{"compound": "CaPb2Te3", "system": "(010) film, about 10 Å thick, with Ba for the outermost Ca", "method": "HSE06", "computed minimum direct energy gap [eV]": 1.703}
{"compound": "NaO2Cl", "space_group": "C2/c", "method": "HSE12", "computed minimum direct energy gap [eV]": 4.978}